DFT results

PBEsol+DMFT run on In4RhPt (P4/mmm), 1/1 superlattice finished: largest screened d-shell local moment in the paramagnetic phase = 0.044 μ_B, largest unscreened (instantaneous) d-shell local moment = 1.108 μ_B, mass enhancement factor = 1.030
PBEsol+DMFT run on SrNiS3 (P63/mmc) finished: largest screened d-shell local moment in the paramagnetic phase = 0.047 μ_B, largest unscreened (instantaneous) d-shell local moment = 1.099 μ_B
PBEsol+DMFT run on HfRh2P2 (P-3m1) finished: largest screened d-shell local moment in the paramagnetic phase = 0.044 μ_B, largest unscreened (instantaneous) d-shell local moment = 1.195 μ_B, mass enhancement factor = 1.056
PBEsol+DMFT run on Ti2PSe2, 2D slab finished: largest screened d-shell local moment in the paramagnetic phase = 0.099 μ_B, largest unscreened (instantaneous) d-shell local moment = 1.546 μ_B, mass enhancement factor = 1.127
PBEsol+DMFT run on Ca2Co2SnSi (P4mm), 1 + 1 superlattice finished: largest screened d-shell local moment in the paramagnetic phase = 0.246 μ_B, largest unscreened (instantaneous) d-shell local moment = 1.380 μ_B, mass enhancement factor = 1.336
PBEsol+DMFT run on L12 Ni3Ge finished: largest screened d-shell local moment in the paramagnetic phase = 0.083 μ_B, largest unscreened (instantaneous) d-shell local moment = 1.005 μ_B, mass enhancement factor = 1.552
PBEsol+DMFT run on Cu6CrHf (P4/mmm), 1/1 superlattice finished: largest screened d-shell local moment in the paramagnetic phase = 4.240 μ_B, largest unscreened (instantaneous) d-shell local moment = 4.333 μ_B
PBEsol+DMFT run on TiTa (P-6m2), 1/1 superlattice finished: largest screened d-shell local moment in the paramagnetic phase = 0.189 μ_B, largest unscreened (instantaneous) d-shell local moment = 1.638 μ_B, mass enhancement factor = 1.128